Computed values

| Compound | Symmetry | System | Method | Remark | Result |
|---|---|---|---|---|---|
| ordered Ga0.5Al0.5As0.5Sb0.5 | Pmc2_1, #26 | +1% biaxial strain in the (100) plane, other dimensions held | SCAN0 | - | calculated band gap 1.58 eV |
| ordered WIn0.5Ga0.5O4 | Imm2, #44 | - | SevenNet-l3i5 (machine-learned potential) | without LO-TO splitting | highest zone-center phonon frequency 778 cm-1 |